We ran LDA on Zn$_\text{Ta}$ in baddeleyite-type TaNO (1 in 8) and found that its total magnetization of the cell is 1 Bohr magnetons and its maximum atom-resolved spin moment is 0.432 Bohr magnetons.

When Cr$_\text{Mg}$ in trirutile MgBi$_{2}$O$_{6}$ (1 in 4) is calculated with PBEsol (remark: doubtful: the moment doesn't fit the electron count, so bands are partly filled on this k-mesh), the total magnetization of the cell is 2.553 Bohr magnetons and the maximum atom-resolved spin moment is 2.206 Bohr magnetons.

When Cu$_\text{Mg}$ in CaMgTi$_{2}$O$_{6}$ (#146) (1 in 4) is calculated with r2SCAN+D3(BJ)-ATM, the total magnetization of the cell is 1 Bohr magnetons and the maximum atom-resolved spin moment is 0.669 Bohr magnetons.

When Ti$_\text{Hf}$ in HfCoAl$_{2}$ (#123) (1 in 8) is calculated with PBEsol (remark: doubtful), the total magnetization of the cell is 1.867 Bohr magnetons.